Calculated properties

At the DFT (PBEsol) level, ZnZr4Hf (P4/mmm) shows a lowest optical phonon at the zone centre (negative if imaginary) of 52.55 cm⁻¹.

According to DFT (PBEsol), Ga2Al3PAs4 (Imm2) has a lowest optical phonon at the zone centre (negative if imaginary) of 61.14 cm⁻¹.

At the PET-MAD-S 1.6 (machine-learned potential) level, Zn2Au2Ti (Cmcm) shows a lowest optical phonon at the zone centre (negative if imaginary) of 47.82 cm⁻¹.

At the DFT (PBEsol) level, PdTi5Sb2 (I4/mcm) shows a lowest optical phonon at the zone centre (negative if imaginary) of 68.12 cm⁻¹.

At the DFT (PBEsol) level, WPtSrO6 (P312) shows a lowest optical phonon at the zone centre (negative if imaginary) of 95.62 cm⁻¹.

According to DFT (PBEsol), ZnHg2CdS4 (P3m1) has a lowest optical phonon at the zone centre (negative if imaginary) of 22.20 cm⁻¹.

According to rVV10, Cr2Se2ClI (Pmm2) has a lowest optical phonon at the zone centre (negative if imaginary) of 55.88 cm⁻¹.

At the DFT (PBEsol) level, RbK2SnSb3 (Cm) shows a lowest optical phonon at the zone centre (negative if imaginary) of 44.04 cm⁻¹.

According to PET-OMat-S (machine-learned potential), Mn5FeCo6 (Cmmm) has a lowest optical phonon at the zone centre (negative if imaginary) of 145.3 cm⁻¹.

According to EAM (force field), β′-Cu4Ti has a lowest optical phonon at the zone centre (negative if imaginary) of 137.6 cm⁻¹.

According to PET-MAD-S 1.6+D3(BJ) (machine-learned potential), Sb6S2Te7 (C2/m) has a lowest optical phonon at the zone centre (negative if imaginary) of -37.25 cm⁻¹.

At the PET-OMat-S (machine-learned potential) level, AgNi2Zr2 (P4/mbm) shows a lowest optical phonon at the zone centre (negative if imaginary) of 74.17 cm⁻¹.